At the r²SCAN+U level, Cu3RuO6 (space group R-3) shows a volume of 10 Å³/atom.
According to r2SCAN, Cs2RuF8 (space group C2/m) has a site moments (Ru) of 1.62 μB.
At the r²SCAN+rVV10 level, Cs2HgSeBr6 (space group I4/mmm) shows a field gradient Vzz (Cs) of -0.089 ×10²¹ V/m², a field gradient's asymmetry (Cs) of 0.00, a quadrupole coupling size (Cs) of 0.0074 MHz, a highest NQR line (Cs) of 0.0016 MHz, a field gradient Vzz (Se) of -92.5 ×10²¹ V/m² and a field gradient's asymmetry (Se) of 0.00.
At the r2SCAN level, LaZrGa3 (space group Cmcm) shows a permittivity at 633 nm (ε1) of 4.1 and a permittivity at 633 nm (ε2) of 18.
According to HSE06, TlCu2Br8 (space group P-1) has a sizes of the largest moments within atomic spheres (Cu) of 0.49 μB and a sizes of the largest moments within atomic spheres (Br) of 0.13 μB.
According to r2SCAN, Co13Pt3 (space group P-6m2) has a resistivity times mean free path along worst axis of 10.5 ×10⁻¹⁶ Ω m² and a spin polarisation of current of 75 %.
According to r2SCAN, ThTiAsO (space group P4/nmm) has an electrons per atom (filled shells, Th 6d) of 1.9, a band centre from the Fermi level (filled shells, Th 6d) of -4.78 eV, an electrons per atom (filled shells, Th 5f) of 0.6, a band centre from the Fermi level (filled shells, Th 5f) of -3.78 eV, an electrons per atom (filled shells, Ti 3d) of 3.0 and a band centre from the Fermi level (filled shells, Ti 3d) of -1.57 eV.
At the r2SCAN level, AgRhF7 (space group Pnma) shows a mean Bader basin volume (Ag) of 14.7 Å³, a mean Bader basin volume (Rh) of 9.6 Å³ and a mean Bader basin volume (F) of 15.0 Å³.
According to r²SCAN+rVV10, SbNS (space group P21/c) has a shear modulus of 4.2 GPa, a Young's modulus of 10.7 GPa, a Poisson ratio of 0.28, a density of 3.06 g/cm³, a hydrostatic bulk modulus of 6.4 GPa and a universal anisotropy index of 11.
According to r²SCAN shifted to the HSE06 gap, Mg3MnSe4 (space group P2/c) has a refractive index at long wavelengths of 2.51, an electronic permittivity of 6.28, a refractive index at 589 nm of 2.65, a birefringence at long wavelengths of 0.003, a birefringence at 589 nm of 0.005 and an onset of direct absorption at 1 per μm of 3.07 eV.
According to r²SCAN+rVV10, CsNaTe (space group P4/nmm) has an elastic constant (C11) of 31.4 GPa, an elastic constant (C12) of 7.1 GPa, an elastic constant (C13) of 13.8 GPa, an elastic constant (C33) of 25.6 GPa, an elastic constant (C44) of 4.8 GPa and an elastic constant (C66) of 13.4 GPa.
At the r²SCAN+rVV10 level, RbKTlCl3 (space group P21/m) shows an energy above hull of 43 meV/atom, a cohesive energy of 3.23 eV/atom, a density of 3.75 g/cm³ and a formation energy with spin-orbit coupling of -1.858 eV/atom.